Calculated properties

Crystal  Symmetry  System  Method  Remark  Electron effective mass [m0]
HfSSe  C2/m  -  mTASK  -  0.61
V3KRb2Cl18  Imm2  -  PBEsol  doubtful  1.73
SnSSe  C2/c  2D sheet, 3 layers  r²SCAN+D3(BJ)  doubtful  0.47
SrTiF6  R-3m  -  r²SCAN  -  5.05
W4S3Te5  Cm  -  r²SCAN+rVV10  -  0.46
SrLa2SnO6  P21/c  -  N12  -  0.55
Cs3RbPt2Bi4  Amm2  -  vdW-DF-C09  -  0.24
Cd2Zn2Mg4TeSSe6  Cm  -  r²SCAN  -  0.16
BiKSeTe  R3m  -  GAM  -  0.17
IrKS2  R-3m  -  r²SCAN+D3(BJ)  -  0.41
CaSrS2  I41/amd  -  LMBJ  doubtful  0.51
Sr2HfPbO6  P21/c  -  TASK  -  0.49
KRbC2  Pnma  -  PBEsol  -  1.26
InAgMgSe2S  Cm  -  N12  -  0.12
CdPb4SeS2Te2  C2/m  -  PBEsol  doubtful  0.19
Cd2Li4Si2SeS5Te2  P1  -  r²SCAN  -  0.27